Computed values

According to DFT (LDA), a neutral vacancy on the O sublattice (VO) in a sheet of H3OBr (35 atoms/cell) (remark: doubtful) has an IP of 7.61 eV.

At the rVV10 level, the (10-10) surface of NaYTl2Cl6 (R-3) (8.7 Å slab) shows an IP of 6.58 eV.

According to DFT-PBEsol, a (010) thin film of Sr2Zn3O5 (film thickness ~8 Å, plane indexed on the ordered lattice, Hg replacing the outermost Zn atoms) has an IP of 4.55 eV.

At the EV93 level, the (11-20) surface of ordered Hg0.2Zn0.8Se0.4Te0.6 (R3m) (6.3 Å slab) shows an IP of 5.01 eV.

At the DFT-r2SCAN level, the (11-20) surface of CsBiSTe (R3m) (6.5 Å slab) shows an IP of 4.85 eV.

According to DFT-r2SCAN, the (100) surface of matlockite-type BaFCl (6.5 Å slab) has an IP of 6.05 eV.

At the DFT (LDA) level, the (100) surface of Cs2PtH4 (P4_2/mnm) (15.2 Å slab) shows an IP of 4.47 eV.

According to EV93, a nanosheet of PtTeSe4 (C2/m) (3-layer slab) has an IP of 4.66 eV.

At the rev-vdW-DF2 level, a nanosheet of SbSeO (C2) (3-layer slab) shows an IP of 5.21 eV.

According to HISS+SOC, the (010) surface of ordered CdS0.75Te0.25 (Cm) (4.2 Å slab) has an IP of 6.74 eV.

At the r2SCAN+rVV10 level, the (10-10) surface of CsK2At3 (P-3m1) (13.5 Å slab) shows an IP of 4.53 eV.

According to DFT-r2SCAN, the (001) surface of NaSO4 (P-1) (17.3 Å slab) has an IP of 7.67 eV.

At the DFT-HSE06 level, the (100) surface of AgZn2GaO4 (I-42m) (9.6 Å slab) shows an IP of 7.64 eV.

At the HISS level, the (010) surface of Ag2HgSnS3Te (Cm) (8.2 Å slab) shows an IP of 6.87 eV.

At the DFT-PBEsol level, the (001) surface of SiGe (Fmmm) (14.6 Å film, hydrogen-capped) shows an IP of 4.25 eV.

At the HLE17 level, the (010) surface of BeZnTe2 (Pna2_1) (16.5 Å slab) shows an IP of 6.62 eV.

According to DFT-PBEsol, the (11-20) surface of ordered MgSe0.25Te0.75 (R3m) (4.5 Å slab) has an IP of 6.08 eV.

According to r2SCAN+rVV10, a sheet of HfZrTiS6 (Cm) (1 layer) has an IP of 6.51 eV.

According to DFT-r2SCAN, the (100) surface of Ag5F3Br2 (C2/m) (5.1 Å film) has an IP of 6.25 eV.

At the HISS level, the (001) surface of monoclinic FeAsO4 (11.0 Å slab) (remark: not the ground state) shows an IP of 7.91 eV.

According to r2SCAN+rVV10, the (110) surface of ordered In0.5Ga0.5Bi (I-42d) (4.6 Å slab) has an IP of 4.58 eV.

According to DFT-HSE06, the (100) surface of Fr2RbNbTe4 (I-42m) (9.2 Å film) (remark: doubtful: the cells may differ in a second way, such as a distortion that only some of them made, so their differences needn't come from the stated change) has an IP of 5.20 eV.

At the TASK level, the (100) surface of KCdAs (P4/nmm) (6.8 Å slab) shows an IP of 3.23 eV.

According to DFT-HSE06, Sn at the Zr position (SnZr) in a sheet of ZrPtSSe3 (site fraction 1/6) (remark: doubtful) has an IP of 6.05 eV.

According to DFT-HSE06, the (100) surface of orthorhombic BeSiN2 (12.4 Å slab) has an IP of 6.52 eV.

According to DFT-r2SCAN, the (111) surface of Ra2Sn (Fm-3m) (9.8 Å slab) has an IP of 2.12 eV.

At the rVV10 level, a nanosheet of AgNCO (P2_1/m) (1 monolayer) shows an IP of 7.24 eV.

At the DFT-PBEsol level, the (10-10) surface of LiIO3 (P63) (4.7 Å film) shows an IP of 6.28 eV.

According to HISS, the (010) surface of Na2AuCoO4 (Amm2) (9.0 Å film) (remark: not the ground state) has an IP of 6.24 eV.

According to DFT-PBEsol, the (110) surface of Bi2Ti2O7 (C2/m) (11.2 Å slab) has an IP of 6.16 eV.

At the r2SCAN+D3(BJ) level, the (010) surface of Ba2GeO2S2 (P21/m) (15.3 Å film) shows an IP of 5.87 eV.

According to WC, the (001) surface of scheelite-type CaMoO4 (I4_1/a) (11.3 Å slab) has an IP of 7.37 eV.